Q: What does PBE0-D3(BJ)/SMD//B3LYP-D4 give for Si–O bond cleavage in Si(OSiH3)(OH)2-OSiH3 (a cluster model of SiO2) by H3PO4 in aqueous solution (3 further explicit waters, etchant at 1 mol/L, associative path) (remark: this method missed its lab check)?
A: The Gibbs energy barrier at 25 °C (largest rise from the reactants or any minimum reached first) is 63.9 kJ/mol and the log10 of the Eyring rate per bond in s⁻¹ (25 °C, 1 mol/L of etchant) is 1.6.

Task: estimate the ωB97M-V/SMD//B3LYP-D4 result for Ga–Sb bond cleavage in Ga(OH)2(H2O)-SbH2 (a cluster model of GaSb) by OH⁻ in aqueous solution (3 further explicit waters, etchant at 1 mol/L, hydrolysis) (remark: this method missed its lab check; the metal has fewer neighbors than in many solids, so may react far more easily than its film; the metal may hold too few waters; ωB97M-V's barriers on metals are below measured ones).
Answer: Gibbs energy barrier at 25 °C (largest rise from the reactants or any minimum reached first) 76.0 kJ/mol and log10 of the Eyring rate per bond in s⁻¹ (25 °C, 1 mol/L of etchant) -0.5

Q: What does ωB97M-V/SMD//B3LYP-D4 give for the aqueous cleavage of the Si-O bond of SiF2-O in the ring SiF2O(SiH2O)3 (a cluster model of SiO2) by OH⁻ (3 further explicit waters, etchant at 1 mol/L, associative path) (remark: this method missed its lab check)?
A: The Gibbs energy barrier at 25 °C (largest rise from the reactants or any minimum reached first) is 66.3 kJ/mol and the log10 of the Eyring rate per bond in s⁻¹ (25 °C, 1 mol/L of etchant) is 1.2.

Q: What does DLPNO-CCSD(T)/CBS//B3LYP-D4 plus ωB97M-V/SMD solvation give for the aqueous cleavage of the Si-Si bond of SiH3-SiH3 (a cluster model of silicon) by HF with H3O⁺ (3 further explicit waters, etchant at 1 mol/L, its parts already together, direct path with no adduct) (remark: this method missed its lab check)?
A: The Gibbs energy barrier at 25 °C (largest rise from the reactants or any minimum reached first) is 145.3 kJ/mol and the log10 of the Eyring rate per bond in s⁻¹ (25 °C, 1 mol/L of preassociated etchant) is -12.7.

Task: estimate the PBE0-D3(BJ)/SMD//B3LYP-D4 result for Si-Si oxidation in the Si(SiH3)2(OH)-SiH3 silicon cluster model by H2SO5(aq) (3 further explicit waters, etchant at 1 mol/L, its parts already together, an alternative to the lowest path found, one-step oxidation) (remark: this method missed its lab check).
Answer: Gibbs energy barrier at 25 °C (largest rise from the reactants or any minimum reached first) 95.1 kJ/mol

Task: estimate the ωB97M-V/C-PCM//B3LYP-D4 result for aqueous-phase Si–C bond cleavage by H2O in a Si(OSiH3)2(OH)-CH3 cluster model of low-k organosilicate glass (3 further explicit waters, in pure water, associative path) (remark: this method missed its lab check).
Answer: Gibbs energy barrier at 25 °C (largest rise from the reactants or any minimum reached first) 211.6 kJ/mol and log10 of the Eyring rate per bond in s⁻¹ (25 °C, in pure water) -24.3

Q: What does r2SCAN-D4/SMD//B3LYP-D4 give for the aqueous cleavage of the Si-O bond of SiF3-OAs(OH)2 (a cluster model of arsenic-doped oxide) by HF with H3O⁺ (3 further explicit waters, etchant at 1 mol/L, its parts already together, associative path) (remark: this method missed its lab check)?
A: The Gibbs energy barrier at 25 °C (largest rise from the reactants or any minimum reached first) is 27.9 kJ/mol and the log10 of the Eyring rate per bond in s⁻¹ (25 °C, 1 mol/L of preassociated etchant) is 7.9.

Task: estimate the ωB97M-V/C-PCM//B3LYP-D4 result for the aqueous oxidation of the Ga-Sb bond of GaCl2(H2O)-SbH2 (a cluster model of GaSb) by Br2 (3 further explicit waters, etchant at 1 mol/L, multistep oxidation) (remark: this method missed its lab check; rough, as its top isn't a saddle; B3LYP-D4 and ωB97M-V disagree, so the saddle may be misplaced; the metal has fewer neighbors than in many solids, so may react far more easily than its film; the metal may hold too few waters; ωB97M-V's barriers on metals are below measured ones).
Answer: Gibbs energy barrier at 25 °C (largest rise from the reactants or any minimum reached first) 34.9 kJ/mol and log10 of the Eyring rate per bond in s⁻¹ (25 °C, 1 mol/L of etchant) 6.7

Task: estimate the LC-ωPBE-D3(BJ)/SMD//B3LYP-D4 result for the aqueous cleavage of the Si-O bond of Si(OPO(OH)2)(OSiH3)2-OSiH3 (a cluster model of SiO2) by water (helped by H3PO4) (3 further explicit waters, etchant at 1 mol/L, associative path) (remark: this method missed its lab check).
Answer: Gibbs energy barrier at 25 °C (largest rise from the reactants or any minimum reached first) 46.6 kJ/mol and log10 of the Eyring rate per bond in s⁻¹ (25 °C, 1 mol/L of etchant) 4.6

Task: estimate the LC-ωPBE-D3(BJ)/SMD//B3LYP-D4 result for Ge–Si bond cleavage in Ge(OH)2F-SiH3 (a cluster model of SiGe) by HF in aqueous solution (3 further explicit waters, etchant at 1 mol/L, associative path) (remark: this method missed its lab check; ωB97M-V's barriers for Ge and SiGe are far above those from measured etch rates).
Answer: Gibbs energy barrier at 25 °C (largest rise from the reactants or any minimum reached first) 196.1 kJ/mol and log10 of the Eyring rate per bond in s⁻¹ (25 °C, 1 mol/L of etchant) -21.6

Task: estimate the ωB97M-V/C-PCM//B3LYP-D4 result for the aqueous cleavage of the Si-N bond of Si(NHSiH3)(OSiH3)(OH)-NHSiH3 (a cluster model of silicon oxynitride) by acid hydrolysis with H3O⁺ (3 further explicit waters, etchant at 1 mol/L, an alternative to the lowest path found, associative path) (remark: this method missed its lab check; ωB97M-V's Si-N barriers are far below those from measured etch rates).
Answer: Gibbs energy barrier at 25 °C (largest rise from the reactants or any minimum reached first) 52.3 kJ/mol

Task: estimate the ωB97M-V/SMD//B3LYP-D4 result for the aqueous cleavage of the Si-Si bond of Si(OH)-Si at a corner of a ten-atom cage cut from silicon and capped with H, as on a (111) face (a cluster model of silicon) by water (3 further explicit waters, in pure water, an alternative to the lowest path found, direct path with no adduct) (remark: this method missed its lab check).
Answer: Gibbs energy barrier at 25 °C (largest rise from the reactants or any minimum reached first) 102.5 kJ/mol